Formula  Space group  Method  Shear modulus [GPa]  Elastic modulus [GPa]
ZrTa2O7  C2/c  r²SCAN  78  200
Hf29N18O32Ti  Cm  r²SCAN  80  212